[r²SCAN+rVV10] a free-standing (-111) film of 6 cation layers cut from monoclinic (P21/c) HfO2, with 2 H2O taken up on each face, doped with 1 Si for Hf per 44 Å² cell, dopants in the second cation layer (remark: this method missed its lab check): silicon segregation energy ΔE_seg (zero at the film center, negative = more stable) = -0.281 eV per Si